Calculated properties

OH/H-terminated Si(100)-(2×1) (one of each per dimer, all OH on the same side of the dimer row), F atom (in C4F5; bonded to C; F-C 1.32 Å; one of 4 alike) of reacted hexafluorobutadiene (split into C4F5 (on Si) and F (on Si)), coverage 0.85 per nm² / r²SCAN ΔSCF on r²SCAN+rVV10 geometries (remark: not checked against measurements; other products may be lower) / ΔBE(F 1s) vs. F bonded to C at 1.31 Å in C$_{4}$F$_{6}$(g) -1.82 eV / initial-state part of the F 1s shift (relative to F bonded to C in gaseous C4F6, 1.31 Å from its heavy neighbour) -0.52 eV / final-state (screening) part of the F 1s shift (relative to F bonded to C in gaseous C4F6, 1.31 Å from its heavy neighbour) -1.30 eV
clean Mo(110), F atom (in F5W; bonded to W) of the adsorbed product of the step WF6 → WF5* + F*, coverage 0.89 per nm² / RPBE ΔSCF on r²SCAN+rVV10 geometries (remark: not checked against measurements; the product may have lower forms; a charge-transfer final state, so the main line may lie higher) / F 1s BE shift (after adding the work function of the surface without adsorbates, reference: F attached to W in WF$_{6}$ vapor) -5.45 eV
hydroxylated m-HfO$_{2}$(-111) with terminal and bridging OH coverages of 2.3 and 2.3 nm⁻², F atom (bonded to Hf of the surface) of intact adsorbed ClF3, coverage 0.76 per nm² / HSE06 ΔSCF on r²SCAN+rVV10 geometries (remark: not checked against measurements; partly dissociated, with a bond stretched by over 18%; at best metastable, as a reacted form is lower; less sure, as electrons probably drifted into a level that the hole pulls down) / ΔBE(F 1s) vs. F bonded to Cl at 1.71 Å in ClF$_{3}$(g) -2.87 eV
Ru(0001) surface with a 1/4 ML p(2×2) oxygen adlayer in hcp hollow sites, F atom (bonded to Si, and to Ru of the surface) of intact adsorbed SiMe3F, coverage 0.99 per nm² / r²SCAN ΔSCF on r²SCAN+rVV10 geometries (remark: not checked against measurements) / core-level F 1s binding-energy shift (relative to F bonded to Si in gaseous SiMe3F, after adding the adsorbate-free surface's work function) -0.51 eV / initial-state part of the F 1s shift (relative to F bonded to Si in gaseous SiMe3F, after adding the adsorbate-free surface's work function) 2.03 eV / final-state (screening) part of the F 1s shift (relative to F bonded to Si in gaseous SiMe3F, after adding the adsorbate-free surface's work function) -2.54 eV
hydroxylated (0001) surface of α-Al$_{2}$O$_{3}$ with a bridging OH density of 15.3 nm⁻², F atom (in F5Mo; bonded to Mo) of the adsorbed product of the step O-H* + MoF6 → O-MoF5* + HF, coverage 0.73 per nm² / HSE06 ΔSCF on r²SCAN+rVV10 geometries (remark: not checked against measurements; the product may have lower forms; less sure, as electrons probably drifted into a level that the hole pulls down; a charge-transfer final state, so the main line may lie higher) / F 1s binding energy shift relative to F bonded to Mo in gas-phase MoF$_{6}$ -4.42 eV
α-quartz silicon(IV) oxide, B–F complex (B$_\text{Si}$–F$_\text{O}$), charge 0, atom: F with 1 Si at 1.59 Å, part of the defect / r²SCAN ΔSCF (remark: such values missed their lab check, which had only other elements) / F 1s binding energy minus that of fluorine substituting for oxygen in charge state +1 -3.63 eV / initial-state contribution to the F 1s core-level shift relative to substitutional F on the O site in charge state +1 -3.83 eV / final-state relaxation contribution to the F 1s BE shift (reference: F on the O sublattice at charge +1) 0.20 eV
clean W(110), F atom (bonded to Mo, and to 2 W of the surface) of intact adsorbed MoF6, coverage 0.88 per nm² / PBEsol ΔSCF on r²SCAN+rVV10 geometries (remark: not checked against measurements; partly dissociated, with a bond stretched by over 18%; at best metastable, as a reacted form is lower) / F 1s BE shift (after adding the work function of the surface without adsorbates, reference: F attached to Mo in MoF$_{6}$ vapor) -3.20 eV
clean surface of InGaZnO$_{4}$ in the amorphous phase, F atom (bonded to B; one of 2 alike) of intact adsorbed BF3, coverage 0.86 per nm² / r²SCAN ΔSCF on r²SCAN+rVV10 geometries (remark: not checked against measurements; one small patch, and a learned potential made the glass) / F 1s binding energy shift relative to F bonded to B in gas-phase BF$_{3}$ -3.08 eV / initial-state contribution to the fluorine 1s chemical shift from fluorine bonded to boron in BF$_{3}$ vapour -1.62 eV / F 1s BE shift due to final-state effects, referenced to F bound to B in BF$_{3}$ vapor -1.46 eV
bare anatase TiO2(101), F atom (in F5Mo; bonded to Mo, and to Ti of the surface; one of 2 alike) of reacted MoF6 (split into F5Mo (on O and Ti) and F (on Ti)), coverage 0.86 per nm² / r²SCAN ΔSCF on r²SCAN+rVV10 geometries (remark: not checked against measurements; other products may be lower) / F 1s binding energy shift relative to F bonded to Mo in gas-phase MoF$_{6}$ -2.29 eV / initial-state contribution to the fluorine 1s chemical shift from fluorine bonded to molybdenum in MoF$_{6}$ vapour -1.08 eV / F 1s BE shift due to final-state effects, referenced to F bound to Mo in MoF$_{6}$ vapor -1.21 eV
pristine NiSi(010) in the Pnma setting with b as the smallest lattice parameter, F atom (bonded to Si of the surface) of reacted SiMe3F (split into C3H9Si (on Si) and F (on Si)), coverage 0.89 per nm² / PBEsol ΔSCF on r²SCAN+rVV10 geometries (remark: not checked against measurements; the thin slab distorts; the surface is metastable, as it has a lower form; other products may be lower) / core-level F 1s binding-energy shift (relative to F bonded to Si in gaseous SiMe3F, after adding the adsorbate-free surface's work function) -1.96 eV
bare Rh(111), F atom (bonded to W, and to Rh of the surface; one of 3 alike) of intact adsorbed WF6, coverage 1.01 per nm² / RPBE ΔSCF on r²SCAN+rVV10 geometries (remark: not checked against measurements) / F 1s BE shift (after adding the work function of the surface without adsorbates, reference: F attached to W in WF$_{6}$ vapor) -4.79 eV
clean RuAl(110) slab, F atom (in F3Si; bonded to Si, and to Ru of the surface) of reacted SiF4 (split into F3Si (on Ru) and F (on Al and Ru)), coverage 1.00 per nm² / RPBE ΔSCF on r²SCAN+rVV10 geometries (remark: not checked against measurements; other products may be lower) / F 1s BE shift (after adding the work function of the surface without adsorbates, reference: F attached to Si in SiF$_{4}$ vapor) -4.63 eV
bare NiAl(110), F atom (bonded to Al of the surface) of reacted SF4 (split into S (on Al and Ni), 2 × F (on Al and Ni) and 2 × F (on Al)), coverage 1.08 per nm² / PBEsol ΔSCF on r²SCAN+rVV10 geometries (remark: not checked against measurements; other products may be lower) / F 1s binding energy shift relative to the average over inequivalent F atoms bonded to S in gas-phase SF$_{4}$, with the adsorbate-free surface's work function added -4.94 eV
cubic yttrium sesquioxide, F–H complex (F$_\text{O}$–H$_\text{i}$), charge 0, atom: F with 4 Y at 2.34 to 2.55 Å and 4 O at 2.87 to 2.93 Å, part of the defect / r²SCAN ΔSCF (remark: such values missed their lab check, which had only other elements) / F 1s binding energy minus that of fluorine substituting for oxygen in charge state +1 -0.49 eV / initial-state contribution to the F 1s core-level shift relative to substitutional F on the O site in charge state +1 -0.47 eV / final-state relaxation contribution to the F 1s BE shift (reference: F on the O sublattice at charge +1) -0.02 eV
OH-terminated m-ZrO$_{2}$(-111) (4.5 bridging OH nm⁻²), F atom (in C2F3O2; bonded to C, and to Zr of the surface) of reacted CF3COOH (split into C2F3O2 (on Zr) and H (on O)), coverage 0.75 per nm² / PBEsol ΔSCF on r²SCAN+rVV10 geometries (remark: not checked against measurements; other products may be lower) / F 1s binding energy shift relative to F bonded to C in gas-phase CF$_{3}$COOH -1.49 eV
diamond-cubic germanium, Si–F complex (Si$_\text{Ge}$–F$_\text{i}$), at the measured lattice, charge +1, atom: F with 1 Si at 1.69 Å and 1 Ge at 1.99 Å, part of the defect / HSE06 ΔSCF on r²SCAN geometries (remark: such values missed their lab check, which had only other elements; one k-point can split like atoms by about 0.3 eV) / F 1s XPS chemical shift vs. interstitial F (q = -1) 4.97 eV
bare Al(111), F atom (bonded to Al of the surface) of reacted CF2 (split into CF (on Al) and F (on Al)), coverage 0.91 per nm² / PBEsol ΔSCF on r²SCAN+rVV10 geometries (remark: not checked against measurements; other products may be lower) / F 1s BE shift (after adding the work function of the surface without adsorbates, reference: F attached to C in CF$_{2}$ vapor) -7.54 eV
clean MgO(100) slab, F atom (bonded to W, and to Mg of the surface; one of 4 alike) of intact adsorbed WF6, coverage 0.71 per nm² / PBEsol ΔSCF on r²SCAN+rVV10 geometries (remark: not checked against measurements; a bond of the surface opens; less sure, as electrons probably drifted into a level that the hole pulls down) / F 1s binding energy shift relative to F bonded to W in gas-phase WF$_{6}$ -2.87 eV
bare Cu(111), F atom (bonded to 3 Cu of the surface; one of 2 alike) of reacted XeF2 (split into Xe (with no bond to the surface) and 2 × F (on Cu)), coverage 1.14 per nm² / RPBE ΔSCF on r²SCAN+rVV10 geometries (remark: not checked against measurements; other products may be lower) / F 1s BE shift (after adding the work function of the surface without adsorbates, reference: F attached to Xe in XeF$_{2}$ vapor) -3.59 eV
wurtzite beryllium monoxide (P6$_{3}$mc), F–vacancy complex (F$_\text{O}$–V$_\text{O}$), charge +1, atom: F with 4 Be at 1.75 to 2.09 Å, part of the defect / PBEsol ΔSCF on r²SCAN geometries (remark: such values missed their lab check, which had only other elements) / F 1s binding energy minus that of fluorine substituting for oxygen in charge state +1 -0.27 eV
clean Si-Co-Si trilayer-terminated CoSi$_{2}$(111), F atom (bonded to C) of intact adsorbed CF, coverage 0.91 per nm² / r²SCAN ΔSCF on r²SCAN+rVV10 geometries (remark: not checked against measurements; at best metastable, as a reacted form is lower; a bond of the surface opens) / F 1s BE shift (after adding the work function of the surface without adsorbates, reference: F attached to H in HF vapor) -4.22 eV / initial-state component of the F 1s binding energy shift with respect to F bound to H in gaseous HF, vacuum-referenced by adding the adsorbate-free surface's work function 0.70 eV / final-state contribution to the F 1s core-level shift relative to F bonded to H in gas-phase HF, with the work function of the adsorbate-free surface added -4.92 eV